First-principles data

1. tetragonal Ta4FeNi [I422]: r²SCAN field gradient Vzz (Ni) 0.92 ×10²¹ V/m², field gradient's asymmetry (Ni) 0.00, quadrupole coupling size (Ni) 3.62 MHz, highest NQR line (Ni) 1.81 MHz
2. Ag4SbSe [P4/mmm]: r²SCAN reflectance (450 nm) 33 %, reflectance (550 nm) 35 %, reflectance (633 nm) 40 %, reflectance (650 nm) 41 %